At the HSE06 level, tetragonal AlGa<sub>4</sub>Ir (I4/mcm) shows a density of electronic states g(E) within roughly 0.4 eV on either side of the Fermi level of 0.284 states/eV per atom.

According to r2SCAN, a Cr<sub>Fe</sub> center (next to 4 Co, 4 Fe, 2 Ni and 2 Pt) in orthorhombic CoFe<sub>4</sub>Ni<sub>2</sub>Pt (Pmm2) (1/16 substitution) (remark: doubtful: the cells may differ in a second way, such as a distortion that only some of them made, so their differences needn't come from the stated change) has a density of electronic states g(E) within roughly 0.4 eV on either side of the Fermi level of 0.665 states/eV per atom and a degree of spin polarisation around E<sub>F</sub> of -58.90 %.

According to LDA, CaAg6Ga4 (P-6m2) has a density of electronic states g(E) within roughly 0.4 eV on either side of the Fermi level of 0.360 states/eV per atom.

According to r2SCAN+rVV10, a neutral Sc<sub>Mg</sub> center in rhombohedral Mg<sub>3</sub>OSc<sub>6</sub> (R-3m) (cell size N<sub>atoms</sub> = 40) has a density of electronic states g(E) within roughly 0.4 eV on either side of the Fermi level of 1.238 states/eV per atom.

At the r2SCAN level, tetragonal AgPd<sub>14</sub>Sc (P4/mmm) shows a density of electronic states g(E) within roughly 0.4 eV on either side of the Fermi level of 1.139 states/eV per atom.

According to r2SCAN, Sn substituting for Pt in PtTe (R-3m) (12.5% Sn) has a density of electronic states g(E) within roughly 0.4 eV on either side of the Fermi level of 0.482 states/eV per atom.

According to AM05, Ba2ZrTaO6 (Fm-3m) has a density of electronic states g(E) within roughly 0.4 eV on either side of the Fermi level of 0.190 states/eV per atom.

According to PBEsol, monoclinic CSi<sub>4</sub>Ta<sub>2</sub>Zr<sub>4</sub> (C2/m) has a density of electronic states g(E) within roughly 0.4 eV on either side of the Fermi level of 0.459 states/eV per atom, a Voigt–Reuss–Hill shear modulus of 47.46 GPa, a VRH Young's modulus of 124.3 GPa, a maximum zone-centre vibrational frequency of the computational cell of 600.5 cm^-1, a mixing energy relative to Zr<sub>4</sub>Ta<sub>2</sub>C<sub>5</sub> and Zr<sub>4</sub>Ta<sub>2</sub>Si<sub>5</sub> in the C2/m structure of 41.78 meV per atom and a Voigt-Reuss-Hill Poisson ratio ν<sub>VRH</sub> of 0.309.

At the r2SCAN level, a Bi<sub>Nb</sub> center in L21 AlNbRu<sub>2</sub> (25% Bi substitution) shows a density of electronic states g(E) within roughly 0.4 eV on either side of the Fermi level of 0.099 states/eV per atom.

At the r2SCAN+SOC level, a neutral Zn<sub>Pd</sub> center in tetragonal Ge<sub>2</sub>LaPdZn (I-4m2) (cell size N<sub>atoms</sub> = 25) (remark: doubtful: the average over energy may be far from the value at the Fermi level itself, and can even change the other way) shows a density of electronic states g(E) within roughly 0.4 eV on either side of the Fermi level of 0.234 states/eV per atom.

At the PBEsol level, a neutral V<sub>Hf</sub> center in hexagonal Ge<sub>3</sub>HfLa (P6<sub>3</sub>/mmc) (cell size N<sub>atoms</sub> = 30) shows a density of electronic states g(E) within roughly 0.4 eV on either side of the Fermi level of 0.405 states/eV per atom.

According to v2-sregTM, θ-Al<sub>2</sub>Cu (I4/mcm) has a density of electronic states g(E) within roughly 0.4 eV on either side of the Fermi level of 0.340 states/eV per atom.

At the r2SCAN level, tetragonal InZnZr<sub>2</sub> (P4/mmm) shows a density of electronic states g(E) within roughly 0.4 eV on either side of the Fermi level of 0.783 states/eV per atom.

At the r2SCAN level, a Pt<sub>Pd</sub> center in L12 Pd<sub>3</sub>Ti (8.33% Pt substitution) shows a density of electronic states g(E) within roughly 0.4 eV on either side of the Fermi level of 0.785 states/eV per atom.

According to r2SCAN+rVV10, a neutral Ni<sub>Sb</sub> center in tetragonal Ni<sub>6</sub>Sb (P4/mmm) (cell size N<sub>atoms</sub> = 28) has a density of electronic states g(E) within roughly 0.4 eV on either side of the Fermi level of 1.025 states/eV per atom, a degree of spin polarisation around E<sub>F</sub> of -62.04 %, a total spin moment m<sub>s</sub> of the cell of 14.49 μ_B and a largest atomic spin magnetic moment of 0.904 μ_B.

According to r2SCAN+SOC, a Pb<sub>Ti</sub> center in rhombohedral AlCTi<sub>3</sub> (R-3m) (1/21 substitution) has a density of electronic states g(E) within roughly 0.4 eV on either side of the Fermi level of 0.709 states/eV per atom.